* CoAl5 in I4/mcm: r2SCAN 3d orbital population per Co atom (occupied states) 8.1, centroid of the occupied Co 3d PDOS (E_F = 0) -2.00 eV, 3p orbital population per Al atom (occupied states) 2.2, centroid of the occupied Al 3p PDOS (E_F = 0) -3.92 eV
* CoPt₂Ge in Fmmm: r2SCAN average Bader charge of Pt -0.54 e, average Bader charge of Co 0.45 e, average Bader charge of Ge 0.64 e
* Cs₂CuC₂O₆ in Fdd2: r2SCAN+U mean Bader atomic volume of cesium 36.2 Å3, mean Bader atomic volume of copper 12.3 Å3, mean Bader atomic volume of carbon 3.3 Å3, mean Bader atomic volume of oxygen 15.9 Å3
* LaK₃Sb₂Te₆ in C2/m: r2SCAN+rVV10 3p orbital population per K atom (occupied states) 6.0, normalized first moment of the occupied K 3p projected density of states about the VBM -13.79 eV, 5d orbital population per La atom (occupied states) 1.8, 4f orbital population per La atom (occupied states) 0.2, normalized first moment of the occupied La 4f projected density of states about the VBM -0.84 eV, 5s orbital population per Sb atom (occupied states) 2.0